Calculations on monoclinic HgNI (P21/c, monoclinic) (at 4 GPa) with PW91 (remark: doubtful: the gap is so narrow that the bands may be crossed or inverted) yield a calculated minimum direct band gap of 0.669 eV.

Calculations on LaLuF6 (P2/m) (+2.4% uniaxial strain along [010], other dimensions held) with HSE06@PBE (remark: doubtful: the result may have an error that comes from the set-up or the analysis) yield a calculated minimum direct band gap of 10.97 eV.

Calculations on rhombohedral ScAlO3 (R3m, rhombohedral) with HSE yield a calculated minimum direct band gap of 6.066 eV.

With HSE06@PBE, we obtain for a sheet of InGa5Te5Se (+2.25% biaxial strain in its plane) a calculated minimum direct band gap of 1.807 eV.

Calculations on orthorhombic Cu2SiP2Cl2 (Fmm2, orthorhombic) with r2SCAN+rVV10 yield a calculated minimum direct band gap of 0.933 eV.

With PBE0, we obtain for trigonal YGaAlN3 (P3m1, trigonal) (with the lattice vectors of YScAlN3) a calculated minimum direct band gap of 3.435 eV.

With HSE06@PBE, we obtain for orthorhombic Sr2LaTaO6 (Pmm2, orthorhombic) (at 2 GPa) a calculated minimum direct band gap of 4.226 eV.

Calculations on monoclinic Hf2SnGeO8 (Cm, monoclinic) with GW (G0W0 from PBE) yield a calculated minimum direct band gap of 4.667 eV.